First-principles data

HSE06 predicts that Cl_O in monoclinic zirconium(IV) oxide (charge +2, spin 1/2, on the O site with 3 Zr at a mean 2.09 Å, about C1 symmetry, nucleus: Zr with 6 O at 2.02 to 2.33 Å and 1 Cl at 2.45 Å, 2.33 Å from the atom with the most spin) (remark: this charge is never the stable one; the isotropic part lacks core polarization) has a ⁹¹Zr anisotropic hyperfine coupling constant b (A∥ = a + 2b) of -0.84 MHz.
HSE06 gives La on Hf's site in HfZrO4 [Pc] (polar orthorhombic phase, Hf and Zr in alternate (001) planes, charge 0, spin 1/2, about C1 symmetry, nucleus: Zr with 7 O at 2.03 to 2.27 Å, 2.27 Å from the atom with the most spin) (remark: a lower, rearranged state exists; the defect's images may have set the spin's place; the isotropic part lacks core polarization) a ⁹¹Zr anisotropic hyperfine coupling constant b (A∥ = a + 2b) of -0.57 MHz.